{"formula": "Y-Cu-Ga compound Y₂Cu₂Ga₃", "sg": "C2/m", "xc": "r2SCAN", "shortest Cu–Ga bond length [Å]": 2.54, "shortest Ga–Ga distance [Å]": 2.57, "shortest Y–Cu bond length [Å]": 2.95}
{"formula": "Fr4InSbCl12", "sg": "P4/mmm", "xc": "r2SCAN+rVV10", "shortest Sb–Cl bond length [Å]": 2.39, "shortest In–Cl bond length [Å]": 2.53, "shortest Fr–Cl bond length [Å]": 3.55}